Crystal; Case; Theory; Remark; Result
the reaction Ti(CH3CH(CH3)O)4* → Ti(CH3CH(CH3)O)3(CH3C(CH3)O)* + H* on Al-terminated Al3Ti(110) precovered with 5.9 CH3 per nm²; 1.87 nm² cell; harmonic transition-state theory on RPBE//rev-vdW-DF2; "an adsorbed state may be short-lived; the barrier may be too low, as DFT didn't follow the whole path; may be too fast, as any rise to the separated fragments isn't counted; the reactant is unbound in this method, so this means little"; "log10 of the forward rate constant in s⁻¹ at 200 °C -53.4; log10 of the forward rate constant in s⁻¹ at 300 °C -42.8; log10 of the forward rate constant in s⁻¹ at 400 °C -35.4"
C₂H₅(a) → C₂H₄(a) + H(a) on the Si-terminated (112) face of the tetragonal polymorph of MoSi₂; -; harmonic transition-state theory on RPBE//rev-vdW-DF2; -; "log10 of the forward rate constant in s⁻¹ at 200 °C -6.2; log10 of the forward rate constant in s⁻¹ at 300 °C -2.8; log10 of the forward rate constant in s⁻¹ at 400 °C -0.5; log₁₀(k_−1/s⁻¹), reverse step, per site with θ = 1 for each reacting adsorbate, T = 300 °C 1.4"
reaction SiH2Cl2* → SiH2Cl* + Cl* on Si-terminated ZrSi2(021) (axes c < a < b); -; harmonic transition-state theory on optB88-vdW//rev-vdW-DF2; "the same calculation in rev-vdW-DF2 missed its lab check on barriers; DFT didn't follow the whole path"; "log10 of the forward rate constant in s⁻¹ at 200 °C 9.9; log10 of the forward rate constant in s⁻¹ at 300 °C 10.3; log10 of the forward rate constant in s⁻¹ at 400 °C 10.6; log₁₀(k_−1/s⁻¹), reverse step, per site with θ = 1 for each reacting adsorbate, T = 300 °C -2.0; log10 of the reaction probability per gas-surface collision at 300 °C -1.8"
reaction Ru(Me-amd)2(CO)2* + H* → Ru(Me-amd)(CO)2* + HMe-amd* on Ru(0001); HMe-amd: N,N'-dimethylacetamidine, Me-amd: N,N'-dimethylacetamidinate; harmonic transition-state theory on RPBE//rev-vdW-DF2; "the saddle is only one stage's, and another may be higher; DFT didn't follow the whole path"; "log10 of the forward rate coefficient in s⁻¹ per surface site at 200 °C, for unit coverages of the reactants 8.0; log10 of the forward rate coefficient in s⁻¹ per surface site at 300 °C, for unit coverages of the reactants 9.1; log10 of the forward rate coefficient in s⁻¹ per surface site at 400 °C, for unit coverages of the reactants 9.8; log₁₀(k_−1/s⁻¹), reverse step, per site with θ = 1 for each reacting adsorbate, T = 300 °C 3.3"
reaction Ni(acac)* → Ni* + acac* on Al/Ni-terminated NiAl(110) precovered with 12.8 Al per nm²; 0.94 nm² cell, acac: acetylacetonate; harmonic transition-state theory on optB88-vdW//rev-vdW-DF2; "the same calculation in rev-vdW-DF2 missed its lab check on clean surfaces' barriers; an adsorbed state may be short-lived"; "log10 of the forward rate constant in s⁻¹ at 200 °C 11.7; log10 of the forward rate constant in s⁻¹ at 300 °C 11.9; log10 of the forward rate constant in s⁻¹ at 400 °C 12.1"
elementary step cyclo[CH(CH₂CH₃)CH₂CH₂CH₂CH₂]* → cyclo[C(CH₂CH₃)CH₂CH₂CH₂CH₂]* + H* on the Rh(211) surface; -; harmonic transition-state theory on RPBE//rev-vdW-DF2; the reactant is unbound in this method, so this means little; "log10 of the forward rate constant in s⁻¹ at 200 °C 6.0; log10 of the forward rate constant in s⁻¹ at 300 °C 7.1; log10 of the forward rate constant in s⁻¹ at 400 °C 7.8"
the reaction SiClCH3* → SiCH3* + Cl* on Si-terminated C54-TiSi2(111); -; harmonic transition-state theory on rev-vdW-DF2; this method missed its lab check on barriers; "log10 of the forward rate constant in s⁻¹ at 200 °C 8.2; log10 of the forward rate constant in s⁻¹ at 300 °C 9.0; log10 of the forward rate constant in s⁻¹ at 400 °C 9.6; log₁₀(k_−1/s⁻¹), reverse step, per site with θ = 1 for each reacting adsorbate, T = 300 °C 9.7"
the reaction Mo(N(CH3)2)2(NH3)* → Mo(HN(CH3)2)(N(CH3)2)(NH2)* on Mo/N-terminated β-Mo2N(001); -; harmonic transition-state theory on rev-vdW-DF2; "this method missed its lab check on barriers; close to its periodic image, so may depend on the cell's size; further bonds break past the saddle"; "log10 of the forward rate constant in s⁻¹ at 200 °C 0.5; log10 of the forward rate constant in s⁻¹ at 300 °C 2.6; log10 of the forward rate constant in s⁻¹ at 400 °C 4.1; log10 of the reverse rate constant in s⁻¹ at 300 °C 2.7"
reaction AlH2(N(CH3)2)* → AlH(N(CH3)2)* + H* on Al-terminated γ-TiAl(110); -; harmonic transition-state theory on rev-vdW-DF2; "this method missed its lab check on barriers; the saddle is mainly another motion than the bond's breaking"; "log10 of the forward rate constant in s⁻¹ at 200 °C 11.7; log10 of the forward rate constant in s⁻¹ at 300 °C 11.9; log10 of the forward rate constant in s⁻¹ at 400 °C 12.1; log₁₀(k_−1/s⁻¹), reverse step, per site with θ = 1 for each reacting adsorbate, T = 300 °C 7.4; log10 of the reaction probability per gas-surface collision at 300 °C 0.0"
the reaction CCCHCH(O)O* → CHCC* + HCOO* on W(110); -; harmonic transition-state theory on RPBE//rev-vdW-DF2; -; "log10 of the forward rate constant in s⁻¹ at 200 °C 3.3; log10 of the forward rate constant in s⁻¹ at 300 °C 5.2; log10 of the forward rate constant in s⁻¹ at 400 °C 6.6; log₁₀(k_−1/s⁻¹), reverse step, per site with θ = 1 for each reacting adsorbate, T = 300 °C 5.1"
reaction Ti(NH2)CpCl3* → Ti(HCl)Cp(NH)Cl2* on N/Ti-terminated TiN(100); -; harmonic transition-state theory on optB88-vdW//rev-vdW-DF2; "the same calculation in rev-vdW-DF2 missed its lab check on barriers; no saddle, and the path may rise further; a reactant or product has no intact minimum"; "log10 of the forward rate constant in s⁻¹ at 200 °C -10.1; log10 of the forward rate constant in s⁻¹ at 300 °C -5.9; log10 of the forward rate constant in s⁻¹ at 400 °C -2.9"
reaction Al(EtCp)Cl* → AlCl* + (EtCp)* on Al-terminated RuAl(100); -; harmonic transition-state theory on RPBE//rev-vdW-DF2; no saddle, and the path may rise further; "log10 of the forward rate constant in s⁻¹ at 200 °C 8.1; log10 of the forward rate constant in s⁻¹ at 300 °C 8.8; log10 of the forward rate constant in s⁻¹ at 400 °C 9.3; log₁₀(k_−1/s⁻¹), reverse step, per site with θ = 1 for each reacting adsorbate, T = 300 °C 8.6"